Simulation summary

We ran transition-state theory on optB88-vdW//r2SCAN+rVV10 on H2O adsorbed on a full inhibitor layer of butyltrihydroxysilane (bound by Si(nBu)(OH)3 + NH2* → SiC4H11O3* + NH3; 3.4 per nm²) on NH2/NH-terminated amorphous Si3N4 (4.3 NH2/nm², 4.3 NH/nm²) (1.16 nm² cell) (remark: r2SCAN+rVV10 missed its lab check on layers' densities and losses; one patch of a glass that a learned potential made; the slab has a lower form) and found that its Arrhenius activation energy of molecular desorption at 250 °C is 0.46 eV, its log10[k_des,mol (s⁻¹)] at 150 °C is 11.0, its log10[k_des,mol (s⁻¹)] at 250 °C is 12.1 and its log10[k_des,mol (s⁻¹)] at 350 °C is 12.8.
We ran transition-state theory on optB88-vdW//r2SCAN+rVV10 on bis(ethylcyclopentadienyl)ruthenium adsorbed on a full inhibitor layer of (tert-butyl)(dimethylamino)dimethylsilane (bound by SiMe2(tBu)(NMe2) + H* → SiC6H15* + C2H7N; 2.1 per nm²) on amorphous SiO2 with 4.1 OH/nm² (1.45 nm² cell) (remark: not checked against measurements; one patch of a glass that a learned potential made; the slab has a lower form; with estimated vibrations) and found that its Arrhenius activation energy of molecular desorption at 250 °C is 1.02 eV, its log10[k_des,mol (s⁻¹)] at 150 °C is 6.1, its log10[k_des,mol (s⁻¹)] at 250 °C is 8.4 and its log10[k_des,mol (s⁻¹)] at 350 °C is 10.0.